First-principles data

- Bi2 Cu1 Y1 [#129]: PBEsol computed bandgap energy 0.00 eV
- Cu1 Ge1 N1 O1 (010) [#26], thickness t = 20.2 Å: HSE06 surface energy 1.42 J/m2
- Ge3 Si3 Sn2 [#38], point defect Ge_Sn⁰, 32 atoms per supercell: PBEsol computed energy gap between occupied and unoccupied states 0.000 eV
- Al1 As7 Ga3 In3 [#1], point defect As_In⁰ (site 2 of 3), 28 atoms per supercell: PBEsol computed energy gap between occupied and unoccupied states 0.000 eV
- hexagonal Ti5Si3, point defect Cd_Ti (15-fold site), 1 of 20 replaced: r²SCAN ΔE_sub 2.00 eV
- Hf2TiPt2Ni2As4 [Pm], Cu substituting for Ni (9-fold site), 1 in 6: r²SCAN+rVV10 (remark: doubtful: it includes the strain energy of another functional's geometry) ΔE_sub 0.84 eV
- Cd6 Mg1 Se3 Te4 [#160]: HSE06 lattice constant a 4.505 Å, length of lattice vector c 77.10 Å
- Cd1 Mg3 Te6 Zn2 [#8]: r²SCAN lattice constant a 19.64 Å, b-axis length 4.489 Å, length of lattice vector c 9.019 Å
- A15 Ta3Au [#223], point defect Nb_Au, 1 of 8 replaced: r²SCAN lattice constant a 5.217 Å, average distance from the impurity site to the 12 nearest atoms 2.894 Å, per-atom volume change ΔV/V_0 0.368 %
- CrMnAl2 [P4mm], (110) surface, 4.1 Å film: HSE06 (remark: doubtful) electron work function 4.09 eV
- Heusler MnCo2Sb: SevenNet-0 (machine-learned potential) atomic volume 13.6 A^3/atom
- Mg3 O6 W1 (001) [#14], thickness t = 11.3 Å: MS1 E_vac − E_CBM 2.47 eV